* Ti at the coincidence interface of Rh(111) with Ti(0001), 1 solute per 1.00 nm², 16:13 surface unit cell match, twist angle 13.9°, Ti strain 1.6% and 1.6%: r²SCAN (remark: not checked against measurements; an idealized interface, with no sites tried inside the Ti; the conductor would break within itself first) ΔE_seg^s, bulk Rh substitutional site → Rh fracture surface (negative if segregation is favored) -0.30 eV
* zinc impurity at the CSL Σ3 (111)[1-10] symmetric tilt boundary in face-centred cubic rhodium, solute coverage of one atom per 0.75 nm²: r²SCAN (remark: not checked against measurements; the host has moments that may be an artifact) solute energy at the most stable free-surface site on either side of the fracture, relative to substitutional solution in bulk Rh (negative = segregates) -0.54 eV